| Formula | System | Functional | Remark | Result |
|---|---|---|---|---|
| C dangling bond with three Si neighbors and an added F atom near the polar 4H-SiC/SiO2 interface in model 3 | interface 2 (SiO2 on the carbon face, (000-1), of 4H-SiC), 0.9 Å into the 4H-SiC | HISS | one site in one model; the site was built around H, so may be tight; a lower structure may be missing; not checked against measurements | detachment energy of fluorine as a free atom, with the charge state staying at 0 3.42 eV; binding energy with respect to free atomic fluorine (positive when bound) for EF at the valence band edge of 4H-SiC 3.42 eV; binding energy with respect to free atomic fluorine for a mid-gap Fermi level in 4H-SiC (positive means favourable) 3.42 eV; E_bind(F) (isolated-atom reference, exothermic positive, EF = E_CBM of 4H-SiC) 2.11 eV |
| O vacancy–F complex in the interface region of Al2O3 on the As-terminated (001) surface of In0.5Ga0.5As | located 2.8 Å into the amorphous Al2O3 film from interface 1, the upper As-terminated (001) In0.5Ga0.5As surface | HSE06 | one site in one model; not checked against measurements | fluorine binding energy referenced to the free atom (Fermi energy at the In0.5Ga0.5As valence-band maximum, positive if favourable) 6.14 eV; binding energy with respect to free atomic fluorine for a mid-gap Fermi level in In0.5Ga0.5As (positive means favourable) 5.88 eV; fluorine binding energy referenced to the isolated atom in the n-type limit (Fermi energy at the CBM of In0.5Ga0.5As, positive if favorable) 5.62 eV |
| an N dangling bond (backed by two Si) with added F near the interface of Si3N4 on Si(001) | 4.4 Å into the amorphous Si3N4 from interface 1 | HSE06 | one site in one model; the site was built around H, so may be tight; a lower structure may be missing; not checked against measurements | detachment energy of fluorine as a free atom, with the charge state staying at 0 2.25 eV; energy gained on binding a free fluorine atom when the Fermi level lies at the valence band maximum of silicon 2.15 eV; E_bind (isolated F atom reference, EF = EV + Eg/2 of Si, > 0 if bound) 1.59 eV; F binding energy with respect to the isolated atom, Fermi energy at the conduction-band edge of Si (positive if binding is favourable) 1.03 eV |
| substitutional C on the O site plus added F near the a-SiO2/a-InGaZnO4 heterointerface (interface model 2) | 3.7 Å deep in a-InGaZnO4, measured from interface 1 | HSE06 | one site in one model; includes a wider rearrangement of the stack; an unsure charge correction; not checked against measurements | detachment energy of fluorine as a free atom, with the charge state staying at +4 4.36 eV; energy gain on capture of a free F atom (positive if bound), Fermi level at the a-InGaZnO4 valence band maximum 2.44 eV; binding energy with respect to atomic F (positive = exothermic binding) at EF = EV + Eg/2 of amorphous InGaZnO4 3.75 eV; E_bind of F (isolated-atom reference, positive = stable against loss of the atom), EF at the amorphous InGaZnO4 CBM 5.06 eV |
| nitrogen dangling bond with three Ga neighbours plus an added F atom, near the interface of SiO2 grown on the polar faces of GaN | d = 1.1 Å into GaN, interface 2: N-polar GaN(000-1)/SiO2 | r²SCAN | one site in one model; the site was built around H, so may be tight; a lower structure may be missing; not checked against measurements | detachment energy of fluorine as a free atom, with the charge state staying at 0 2.32 eV; fluorine binding energy referenced to the free atom (Fermi energy at the GaN valence-band maximum, positive if favourable) 2.32 eV; binding energy with respect to free atomic fluorine for a mid-gap Fermi level in GaN (positive means favourable) 2.23 eV |
| interfacial N dangling bond backed by two Si and one Ga, with F added, in Si3N4 on the polar faces of Al0.25Ga0.75N | a-Si3N4, 1.3 Å from interface 1 on metal-polar Al0.25Ga0.75N(0001) | HISS | one site in one model; the site was built around H, so may be tight; a lower structure may be missing; the passivant also bonds to other atoms; not checked against measurements | fluorine binding energy referenced to the free atom (Fermi energy at the Al0.25Ga0.75N valence-band maximum, positive if favourable) 0.24 eV |
| C_O + F near the interface of amorphous Al2O3 on amorphous InGaZnO4 | 1.2 Å deep in a-InGaZnO4, measured from interface 1 | HSE06 | one site in one model; a nearby site is lower; a lower state of another sort isn't counted; includes a wider rearrangement of the stack; an unsure charge correction; its depth differs with its charge; not checked against measurements | detachment energy of fluorine as a free atom, with the charge state staying at +5 6.54 eV |
| an O vacancy with added F near the interface of amorphous Al2O3 on β-Ga2O3(-201) | 6.0 Å into the β-Ga2O3 from interface 1 | r²SCAN | one site in one model; not checked against measurements | detachment energy of fluorine as a free atom, with the charge state staying at +1 6.54 eV; binding energy (positive if bound) relative to a free F atom (Fermi level at the VBM of β-Ga2O3) 3.96 eV; binding energy (positive if bound) relative to a free F atom (Fermi level at mid-gap of β-Ga2O3) 5.47 eV; binding energy (positive if bound) relative to a free F atom (Fermi level at the CBM of β-Ga2O3) 5.50 eV |
| an O vacancy with added F near the interface of Al2O3 on GaN(0001) | 1.1 Å into the amorphous Al2O3 from interface 1, the Ga face, (0001), of GaN against Al2O3 | HISS | one site in one model; not checked against measurements | detachment energy of fluorine as a free atom, with the charge state staying at 0 5.58 eV |
| V_N–F complex near the Al2O3/Al0.25Ga0.75N(0001) interface | d = 4.0 Å into Al0.25Ga0.75N, interface 1: Ga-polar Al0.25Ga0.75N(0001)/Al2O3 | HSE06 | one site in one model; not checked against measurements | detachment energy of fluorine as a free atom, with the charge state staying at +2 6.86 eV; detachment energy of fluorine as a free atom, with the charge state staying at +1 4.68 eV; detachment energy of fluorine as a free atom, with the charge state staying at 0 5.78 eV; fluorine binding energy referenced to the free atom (Fermi energy at the Al0.25Ga0.75N valence-band maximum, positive if favourable) 6.25 eV; binding energy with respect to free atomic fluorine for a mid-gap Fermi level in Al0.25Ga0.75N (positive means favourable) 5.60 eV; fluorine binding energy referenced to the isolated atom in the n-type limit (Fermi energy at the CBM of Al0.25Ga0.75N, positive if favorable) 5.63 eV |